First-principles data

Formula, Space group, Case, measured, Method, Result
Ag2HgSiS4, I-42m, -, -, r²SCAN, calculated lowest direct bandgap 0.98 eV
triclinic Ag₈CuMg₁₅Ga₇SnS₃₂, "P1, No. 1", -, -, r²SCANh, calculated band gap 1.89 eV
orthorhombic Cd₄Se₃S, "Pmn2₁, No. 31", -, -, r²SCAN, net spin moment 0.00 Bohr magnetons per atom
tetragonal Cs₃ICl₂, "P4/mmm, No. 123", -, -, r²SCAN+rVV10, atomic volume 38.1 Å^3/atom
tetragonal TaZnGa₂, "P4/mmm, No. 123", (111) surface, -, r²SCAN, E_surf 0.61 J/m²
monoclinic GdAg₁₂Cd₁₁ZnGa₁₁Te₃₆, "Cm, No. 8", -, -, r²SCAN+rVV10, modulus of elasticity in shear 13 GPa; Young's modulus 35 GPa
orthorhombic CsAs₂Se₃, "Pnma, No. 62", -, -, r²SCAN+rVV10, net spin moment 0.00 Bohr magnetons per atom
MgGaSiN3, P21, -, -, r²SCAN, conduction-band effective mass 0.31 m₀
monoclinic Na₂Lu₄Si₇CP₂N₁₆, "Cm, No. 8", -, -, r²SCAN, atomic volume 11.7 Å^3/atom
orthorhombic cesium chromate, "Cmc2₁, No. 36", -, "Cs2CrO4 (orthorhombic, Pnma): density = 4.237 g/cm³ (298 K)", r²SCAN, crystal density 4.19 g/cc; energy above the convex hull of competing phases 33 meV per atom; cohesion energy 4.45 eV atom⁻¹
tetragonal Rh₂WO₆, "P4₂/mnm, No. 136", -, -, r²SCAN+U, modulus of elasticity in shear 91 GPa; Young's modulus 243 GPa
SrYMgTaO6, P-1, (01-1) surface, -, r²SCAN, E_surf 1.42 J/m²